{"compound": "RuAl6Si2", "space_group": "P-62m, no. 189", "method": "DFT-HSE06", "density of states within about 0.2 eV of the Fermi energy [states/eV per atom]": 0.233}
{"compound": "Ag2InAlTe4", "space_group": "I-4, no. 82", "system": "substitutional cadmium impurity at the silver site (site 1 of 2), 1 in 10", "method": "DFT-r2SCAN", "a [angstrom]": 6.457, "lattice parameter c [angstrom]": 12.57, "mean distance between the dopant and its 4 nearest neighbours [angstrom]": 2.846, "change in cell volume per atom [%]": 1.202}
{"compound": "Pt5Ge", "space_group": "C2/m, no. 12", "system": "neutral platinum vacancy (next to 1 Ge and 11 Pt), 36-atom cell, Pt-rich", "method": "DFT-PBEsol", "E_f [eV]": 0.89}
{"compound": "SnSi10C", "space_group": "Pm, no. 6", "system": "neutral carbon vacancy, 48-atom cell", "method": "DFT-PBEsol", "remark": "doubtful", "total spin magnetic moment of the cell [μB]": 0.245, "highest spin magnetic moment among all atomic sites [μB]": 0.025}
{"compound": "K2NiF4-type Ba2ZrO4", "system": "substitutional tungsten impurity at the zirconium site, 1 in 5", "method": "DFT-r2SCAN", "remark": "doubtful: the run may have ended in a false, metastable or unconverged electronic or spin state", "substitution energy [eV]": 5.30}
{"compound": "MgScHf", "space_group": "P4/nmm", "method": "BEEF-vdW", "remark": "doubtful: it includes the strain energy of another functional's geometry", "heat of formation [eV/atom]": -0.02}
{"compound": "(100) HfZrMo surface", "space_group": "I4mm, no. 107", "system": "8.4 Å film", "method": "SG4", "computed energy gap [eV]": 0.00}
{"compound": "Zr2CoNiSb2", "space_group": "Fdd2", "system": "Pt substituting for Co, 1 in 4", "method": "DFT-r2SCAN", "a [angstrom]": 8.679, "length of lattice vector b [angstrom]": 8.674, "lattice parameter c [angstrom]": 12.27, "mean distance between the dopant and its 8 nearest neighbours [angstrom]": 2.743, "change in cell volume per atom [%]": 2.291}
{"compound": "NiAl2O4", "space_group": "Fd-3m, no. 227", "system": "substitutional arsenic impurity at the aluminum site, 6.25% As", "method": "PBEsol+SOC", "density of states within about 0.4 eV of the Fermi energy [states/eV per atom]": 0.550, "total spin magnetic moment of the cell [μB]": 11.91, "highest spin magnetic moment among all atomic sites [μB]": 1.533, "largest single-atom μ_orb (magnitude) [μB]": 0.200}
{"compound": "Ag3VTe4", "space_group": "Pmn21", "system": "Mo substituting for V, 1 in 4", "method": "DFT-r2SCAN", "total spin magnetic moment of the cell [μB]": 1, "highest spin magnetic moment among all atomic sites [μB]": 1.161}
{"compound": "Ag5BiTe6", "space_group": "C2/m", "method": "MACE-MPA-0 (machine-learned potential)", "remark": "without LO-TO splitting", "highest Γ-point phonon frequency [1/cm]": 125}
{"compound": "Mn3C2", "space_group": "R-3c", "system": "(0001) surface, 8.8 Å film", "method": "DFT-r2SCAN", "specific surface energy [J/m²]": 2.26}